Computed values

GFN1-xTB (tight binding) run on MgTi2O4 spinel (Fd-3m, #227), +1% uniaxial deformation along [001] finished: volume = 9.2 Å³/atom
PET-OMAD-S (machine-learned potential) run on ordered In0.5Ga0.5P (P3m1, #156), -0.75% uniaxial deformation along [1-100] finished: energy relative to the unstrained cell = 0.370 meV/atom, uniaxial stress, positive in tension = -0.688 GPa
PET-OMat-S (machine-learned potential) run on YPtAg (Cmcm, #63) finished: shear modulus (Hill average) = 33.61 GPa, Young's modulus (Hill average) = 90.57 GPa, Poisson's ratio (Hill average) = 0.347, longitudinal speed of sound in a polycrystal = 3.705 km/s, transverse speed of sound in a polycrystal = 1.791 km/s, elastic Debye temperature = 218.2 K
r2SCAN+rVV10 run on SnIn4S7 (P-3m1, #164) finished: theoretical smallest direct gap = 1.358 eV